DFT results

MnRh₂Sb (Fm-3m, #225), at the lattice parameters of MnCo₂Sb by HSE06 (remark: without LO-TO splitting) → highest zone-center phonon 283 cm-1